Calculated properties

| Crystal | Case | Method | Remark | Result |
|---|---|---|---|---|
| CH$_3$CH$_2$I* dissociation to CH$_2$CH$_2$I* + H* at the (0001) surface of ruthenium | - | optB88-vdW//rev-vdW-DF2 | the same calculation in rev-vdW-DF2 missed its lab check; the saddle is mainly another motion than the bond's breaking; a reactant or product has no intact minimum; further bonds break past the saddle | activation barrier from the adsorbed reactant 0.11 eV; energy of the transition state relative to the gas-phase reactant -1.28 eV |
| bond cleavage in CO$_2$* yielding CO* and O* on the Mo/N-terminated (001) facet of β-phase Mo$_2$N | - | r2SCAN+rVV10//rev-vdW-DF2 | the same calculation in rev-vdW-DF2 missed its lab check; the barrier may be too low, as DFT didn't follow the whole path | activation barrier from the adsorbed reactant 0.66 eV; energy of the transition state relative to the gas-phase reactant -1.54 eV |
| elementary step BHOC(CF$_3$)(CHC(CF$_3$)(O))* → BH* + hfac* over Rh(211) | hfac: hexafluoroacetylacetonate | r2SCAN+rVV10//rev-vdW-DF2 | the same calculation in rev-vdW-DF2 missed its lab check; the slab's lower magnetic state isn't used; further bonds break past the saddle | activation barrier from the adsorbed reactant 0.74 eV |
| surface reaction AlH(N(CH$_3$)$_2$)(ads) → Al(N(CH$_3$)$_2$)(ads) + H(ads) on Mo(110) | - | RPBE//rev-vdW-DF2 | a bond is so stretched that an adsorbate may be little more than its pieces | activation barrier from the adsorbed reactant 0.00 eV |
| the reaction cyclo[C(CH2CH3)(SiH3)CHCHCHCH]* → cyclo[C(CH2CH3)(SiH2)CHCHCHCH]* + H* on Ru/Si-terminated CsCl-type RuSi(110) | - | r2SCAN+rVV10//rev-vdW-DF2 | the same calculation in rev-vdW-DF2 missed its lab check; it probably has a faster way to split | activation barrier from the adsorbed reactant 0.32 eV; energy of the transition state relative to the gas-phase reactant -2.40 eV |
| the reaction HCl* → Cl* + H* on Ni/Si-terminated NiSi(111) precovered with 2.6 Si per nm² | 1.16 nm² cell | r2SCAN+rVV10//rev-vdW-DF2 | the same calculation in rev-vdW-DF2 missed its lab check on clean surfaces' barriers | activation barrier from the adsorbed reactant 0.19 eV; reverse activation barrier from the separately adsorbed products 1.72 eV; energy of the transition state relative to the gas-phase reactant -0.06 eV; energy of the transition state less that on the clean surface, both relative to the gas 0.22 eV |
| CH$_3$CHCH* → CH$_3$CHC* + H* on the Al-terminated Al$_3$Ti(110) surface | - | r2SCAN+rVV10//rev-vdW-DF2 | the same calculation in rev-vdW-DF2 missed its lab check | activation barrier from the adsorbed reactant 0.46 eV |
| decomposition of HCN* into CH* and N* over Hf/N-terminated HfN(100) | - | RPBE//rev-vdW-DF2 | the program warned about an electronic state; a much lower path may exist | activation barrier from the adsorbed reactant 2.73 eV; energy of the transition state relative to the gas-phase reactant 1.44 eV |
| reaction Ir(hfac)(CO)2* → Ir(CF3C(O)CC(CF3)O)(CO)2* + H* on Ir(211) | hfac: hexafluoroacetylacetonate | RPBE//rev-vdW-DF2 | - | activation barrier from the adsorbed reactant 1.69 eV; energy of the transition state relative to the gas-phase reactant 0.05 eV |
| CHNH* → CNH* + H* on the Al-terminated Al$_3$Ta(110) surface | - | rev-vdW-DF2 | this method missed its lab check | activation barrier from the adsorbed reactant 1.41 eV |
| C$_2$H$_5$* dissociation to CH$_3$CH* + H* at the (111) surface of nickel | - | RPBE//rev-vdW-DF2 | - | activation barrier from the adsorbed reactant 0.48 eV |
| the reaction CH2N* → HCN* + H* on Al/Co-terminated CoAl(110) | - | r2SCAN+rVV10//rev-vdW-DF2 | the same calculation in rev-vdW-DF2 missed its lab check; the energy of spin polarization is rev-vdW-DF2's; the slab's lower magnetic state isn't used | activation barrier from the adsorbed reactant 0.84 eV |